Simulation summary

Al5Bi2AsSb2 (R3m) / r2SCAN meta-GGA / average volume per atom: 29.1 Å3/atom